Calculations on Hf5IrSb2 (I4/mcm) with r2SCAN yield a total magnetic moment per atom of 0.00 Bohr magnetons per atom. With r²SCAN+rVV10, we obtain for TmCl2F (Immm) a V/N of 23.6 Å3/atom. With r2SCAN, we obtain for the (131) surface of Zr5NiSb9 (P4/n) (no spin) a surface energy of 0.93 J/m^2. With HSE06, we obtain for LiBiO3 (lithium bismuthate) (Pccn) a ΔHf of -1.17 eV/atom. With PBEsol, we obtain for the (1-20) surface of Hf11N12 (P-1) a surface energy of 1.84 J/m^2. With r²SCAN+rVV10, we obtain for Ca2CuO3 (Immm) an elongation ratio of the Wulff shape of 1.01, a flatness of the Wulff polyhedron of 1.06, a proportion of the equilibrium particle surface occupied by the dominant facet type of 32 %, a Wulff-shape surface energy Σγ_hkl A_hkl/ΣA_hkl of 1.231 J/m^2, a 5 nm particle formation energy of -2.347 eV/atom and a sphericity (Wulff construction) of 0.89. With HSE06, we obtain for MgHgO2 (R-3m) a calculated energy band gap of 3.21 eV. With r2SCAN, we obtain for KBaNi4P4 (Cmmm) a total magnetic moment per atom of 0.00 Bohr magnetons per atom. Calculations on PbHo2Te4 (P2/m) with r2SCAN yield a ΔHf of -1.31 eV/atom. With r2SCAN, we obtain for CaNi3Sb2 (C2/m) a V/N of 17.7 Å3/atom. With HSE06, we obtain for CuAlTeS (Cc) a ΔHf of -0.71 eV/atom. Calculations on Er4Ni3Si (Pmm2) with r2SCAN (remark: 4f moments left out) yield a total magnetic moment per atom of 0.00 Bohr magnetons per atom. Calculations on Fe3Co7 (P4/mmm) with r2SCAN yield a ΔHf of -0.12 eV/atom. Calculations on NdScSn (I4/mmm) with r2SCAN (remark: 4f moments left out) yield a largest atomic magnetic moment of 0.29 μ_B, a saturation magnetic polarisation Js of 0.14 T, an abs((N_↑ − N_↓)/(N_↑ + N_↓)) at EF of 69 % and an E(lowest non-FM order) − E(FM) of 21 meV per magnetic atom. With r²SCAN+rVV10, we obtain for Ag3Ga (P-6m2) a calculated energy band gap of 0.00 eV. Calculations on a (11-26)-oriented surface of Sc16O15 (R-3m) with r²SCAN+rVV10 yield a surface energy of 1.52 J/m^2.